HSEsol predicts that rock-salt potassium chloride (Fm-3m, cubic) has a calculated smallest direct gap of 6.238 eV. Experiment gives KCl (Fm-3m) a band gap of 8.4 eV (direct).
PBE+D3(BJ) predicts that ordered In0.5Ga0.5Se (P-6m2, hexagonal) (+0.8% biaxial strain in the (0001) plane) has an orientationally averaged effective hole mass (harmonic average) of 0.124 mₑ, a ΔE vs. the undeformed cell of 0.862 meV atom⁻¹ and an average of the two in-plane principal stresses (tension taken as positive) of 0.695 GPa.
rev-vdW-DF2 predicts that Ge3SnI8 (P3m1) has a calculated smallest direct gap of 1.606 eV.
PBE predicts that ZnHgSe2 (P-4m2) (remark: doubtful) has a C44 of 26.77 GPa, a Poisson's ratio from the Hill-averaged bulk and shear moduli of 0.332, a v_L (polycrystal) of 3.368 km s⁻¹, a shear sound speed (polycrystalline) of 1.688 km s⁻¹ and an elastic Debye temperature θ_D of 187.9 K.
PBE+D3(BJ) gives AgLiS (F-43m, cubic) a calculated band gap E_g of 0.60 eV.
rev-vdW-DF2 predicts that ordered W0.5Mo0.5SeTe (P3m1, trigonal) has a cell volume per atom of 22.9 Å³/atom.
PBEsol predicts that Ge3Ni2Pt4 (Amm2, orthorhombic) (-1% uniaxial strain along [001]) has a cell volume per atom of 14.3 Å³/atom.
PBEsol predicts that C2TaTi (Pmmn, orthorhombic) (+0.8% uniaxial strain along [100]) has a frequency of the lowest Γ-point optical mode (negative values denote imaginary frequencies) of 130.7 cm-1.
PBEsol predicts that AsAuSi (F-43m, cubic) has a cell volume per atom of 19.5 Å³/atom.
PBEsol predicts that Mo (Fm-3m) has a density of states within about 0.2 eV of the Fermi energy of 1.221 states/eV per atom and an average Fermi velocity of 5.572 10⁵ m/s.
PBEsol gives AlN6Sc2Y3 (P2/m, monoclinic) an arithmetic mean of the Voigt and Reuss shear moduli of 120.3 GPa, a VRH-averaged elastic modulus E of 296.8 GPa, a Poisson's ratio from the Hill-averaged bulk and shear moduli of 0.234, a v_L (polycrystal) of 8.116 km s⁻¹, a shear sound speed (polycrystalline) of 4.786 km s⁻¹ and an elastic Debye temperature θ_D of 683.6 K.
PBEsol predicts that Mg2Cd2SSeTe2 (Pmm2) has an electron band mass of 0.14 mₑ.
HSE06@PBE gives ordered SrClBr0.5I0.5 (R3m, rhombohedral) a calculated band gap E_g of 5.19 eV.
PET-MAD-S 1.6 (machine-learned potential) gives CHf2N4Nb3 (Cm, monoclinic) a frequency of the lowest Γ-point optical mode (negative values denote imaginary frequencies) of 107.8 cm-1.
LDA predicts that AgS2Sc (R3m, rhombohedral) has a calculated smallest direct gap of 1.722 eV.
LDA predicts that HfTi3Ge2Si6 (P2) (at 3 GPa) has a density of states within about 0.4 eV of the Fermi energy of 0.358 states/eV per atom.
PBEsol gives O4SnTi (R-3m, rhombohedral) (on the lattice of HfSnO4) a mean NN distance of 2.168 angstrom and an average of the 8 shortest interatomic distances from the Ti site of 2.156 angstrom.
rev-vdW-DF2 gives SnSeTe (P63mc) a formation energy per atom of -0.10 eV/atom.
PET-OMat-S (machine-learned potential) gives MnPtAs (F-43m) a v_L (polycrystal) of 3.886 km s⁻¹, a shear sound speed (polycrystalline) of 1.668 km s⁻¹ and an elastic Debye temperature θ_D of 213.8 K.
SevenNet-l3i5 (machine-learned potential) gives ordered Ta0.5Nb2.5Mo3Al2 (C2, monoclinic) (-1.2% biaxial strain in the (001) plane) a cell volume per atom of 16.2 Å³/atom.
PET-MAD-S 1.6 (machine-learned potential) predicts that BaH6Hf (C2/m, monoclinic) has a cell volume per atom of 10.1 Å³/atom.
PET-OMAD-S (machine-learned potential) gives Ga4InN6Sc (Cm, monoclinic) a cell volume per atom of 12.5 Å³/atom.
PBE predicts that ordered Cs0.5Rb0.5PbBr3 (P4/mmm, tetragonal) has a formation energy per atom of -1.48 eV/atom.
PBE predicts that TiPtS2Se2 (P2/m) (remark: doubtful: it includes the strain energy of another functional's geometry) has a formation energy per atom of -0.74 eV/atom.
r2SCAN gives ordered Ge0.5Sn0.5O2 (P-6m2, hexagonal) a cell volume per atom of 24.4 Å³/atom.
HSEsol predicts that vanadium dioxide(R) has a highest spin magnetic moment among all atomic sites of 0.844 Bohr magnetons.
PBEsol predicts that AuCl6Cs2Sc (P-3m1, trigonal) (remark: doubtful) has an electron band mass of 0.79 mₑ.
PBE predicts that OII-hafnium oxide (-1% biaxial strain in the (010) plane) has a calculated band gap E_g of 3.58 eV. As measured, unstrained HfO2 (amorphous) has a band gap of 5.7 eV (electron energy loss spectroscopy).
EAM (force field) predicts that Ni2W3 (I4/mmm, tetragonal) (remark: doubtful: it relaxed to a cell whose proportions differ from the given one's by over 8%) has an arithmetic mean of the Voigt and Reuss shear moduli of 104.4 GPa, a VRH-averaged elastic modulus E of 268.7 GPa, a Poisson's ratio from the Hill-averaged bulk and shear moduli of 0.287, a v_L (polycrystal) of 4.743 km s⁻¹, a shear sound speed (polycrystalline) of 2.594 km s⁻¹ and an elastic Debye temperature θ_D of 354.7 K.
PBEsol predicts that ordered NbWAs1.5P2.5 (Cm, monoclinic) (-1% uniaxial strain along [010]) has a ΔE vs. the undeformed cell of 1.212 meV atom⁻¹ and a uniaxial normal stress (compression negative) of -2.471 GPa.
GW (G0W0@PBE) gives lutetium fluoride (P-3m1, trigonal) (-3.6% uniaxial strain along [0001], other dimensions held) (remark: doubtful) a calculated band gap E_g of 7.06 eV.
PET-OMAD-S (machine-learned potential) predicts that ordered WGe0.5Si1.5 (Cmmm, orthorhombic) has a K_0 of 208 GPa.